Calculated properties

With r2SCAN+rVV10, we obtain for N2H4 adsorbed on hydroxylated m-ZrO2(-111), 4.5 bridging OH nm⁻² (molecularly adsorbed at 0.75 per nm²) an energy cost of deforming the surface to its adsorbed geometry of 0.16 eV, a distortion energy of the adsorbate, E_dist,ads of 0.07 eV, an interaction energy between the distorted adsorbate and distorted surface of -1.63 eV, a non-local van der Waals contribution to the adsorption energy of -0.23 eV, a zero-point vibrational energy difference upon adsorption of 0.09 eV and a highest adsorbate harmonic frequency of 3540 cm-1.